DFT results

compound  space group  case  functional  PCE under the lamp [%]  V_oc under lamp light [V]  short-circuit current per unit incident power under lamp illumination [mA/W]  fill factor under lamp illumination [%]
lithium mercury tin selenide Li2HgSnSe4  Pmn21  light: lamp, lifetime: 1, gap: HSE06, bands: semilocal  a photovoltaic cell's simulation (drift-diffusion, with HSE06's gap and AMSET on r2SCAN's bands)  26.0  0.88  388  76